Computed values

Calculations on SrCoRh4P2 (space group Immm) with r²SCAN yield an energy of formation of -0.68 eV per atom.
With PBEsol+DMFT, we obtain for Nb4NiAs (space group P4/mcc) a largest lasting moment of a d shell in the paramagnet of 0.113 μB and a largest instantaneous moment of a d shell of 1.749 μB.
Calculations on neutral antisite copper on the arsenic sublattice (4-fold site) in AgAs3Ca2Cu4 (space group P-4m2) (30-atom cell, from the pure elements) with AM05 (remark: doubtful: it includes the strain energy of another functional's geometry) yield a defect formation energy of 1.44 eV.
Calculations on AgGaO8SSe (space group Cm) with TASK yield a mean electron mass of 0.61 electron masses.
With LDA, we obtain for a free-standing 2D crystal of ordered In0.5Ga0.5Se (space group P3m1) (3 layers) a theoretical smallest direct gap of 0.765 eV.
With r²SCAN, we obtain for a (11-20)-oriented surface of BrCsO3 (space group R3m) (12.9 Å film) an ionization potential of 6.84 eV.
Calculations on BaIrIn2 (space group R3m) with HSEsol yield a density of states within about 0.2 eV of the Fermi level of 0.477 states/eV per atom and a mean Fermi velocity of 4.950 10⁵ m/s.
With MACE-MPA-0 (machine-learned potential), we obtain for Ag5AlPd3 (space group Imm2) an energy of formation of -0.19 eV per atom.
Calculations on a free-standing 2D crystal of AsO6SbU (space group Cm) (2 layers) with r²SCAN+D3(BJ) (remark: doubtful) yield an electron affinity of 4.31 eV.
Calculations on CrO4W (space group Cmmm) with r²SCAN (remark: not the ground state) yield a lattice constant a of 6.459 Å, a lattice constant b of 6.711 Å and a lattice constant c of 2.908 Å.
Calculations on Ti2Ni (space group Fmmm) with PBEsol (remark: doubtful: it relaxed to a cell whose proportions differ from the given one's by over 8%) yield a density of states within about 0.4 eV of the Fermi level of 0.873 states/eV per atom.
Calculations on a (100)-oriented surface of CMo3NTa (space group Imm2) (6.4 Å film) with r²SCAN yield a density of states within about 0.2 eV of the Fermi level of 0.597 states/eV per atom.
With r²SCAN+rVV10, we obtain for a (001)-oriented surface of FeMn2 (space group C2/c) (9.8 Å film) (remark: doubtful: it includes the strain energy of another functional's geometry) a surface energy of 3.38 J/m².
With r²SCAN+rVV10, we obtain for CGe3Pb5Sn (space group R3m) a density of 8.459 g/cm³, a mean distance to the nearest neighbour of 2.615 Å, a lattice constant a of 3.616 Å, a lattice constant c of 72.03 Å, a mean distance from C to its nearest neighbour of 2.241 Å and a mean distance from Pb to its nearest neighbour of 2.700 Å.
Calculations on TiNiSi4 (space group C2/m) with rev-vdW-DF2 yield a density of states within about 0.4 eV of the Fermi level of 0.356 states/eV per atom.
Calculations on the (11-20) surface of CaMg5P4 (space group P-3m1) (6.3 Å film) with LDA (remark: doubtful: it includes the strain energy of another functional's geometry) yield a surface energy of 1.09 J/m².
Calculations on a (100)-oriented surface of LaSeSn (space group P4/nmm) (4.2 Å film) with r²SCAN+SOC yield a surface energy of 0.57 J/m².
Calculations on Sn substituting for Cd in chalcopyrite CdGeAs2 (space group I-42d) (1 in 8) with PBEsol yield a theoretical gap between filled and empty levels of 0.000 eV.
Calculations on Al4CoCu2 (space group R-3m) with PBEsol+DMFT yield a theoretical band gap of 0.00 eV.
With WC, we obtain for a (010)-oriented surface of Ag2Cr2MnS6 (space group C2/m) (10.2 Å film) a theoretical band gap of 0.20 eV.
Calculations on a (100)-oriented surface of NaNiO2 (space group Pmmn) (7.0 Å film) with PBEsol (remark: doubtful) yield a work function of 4.22 eV.
Calculations on a free-standing 2D crystal of AgBiP2Se6 (space group R-3) (1 layer) with r²SCAN+D3(BJ) (remark: doubtful) yield an ionization potential of 5.83 eV.
With r²SCAN+D3(BJ), we obtain for a free-standing 2D crystal of BrOYb (space group P4/nmm) (3 layers) (remark: 4f levels left out) an electron affinity of 2.47 eV.
Calculations on the (100) surface of CaPt2Ga2 (space group I4/mmm) (8.2 Å film) with LDA yield a work function of 4.12 eV.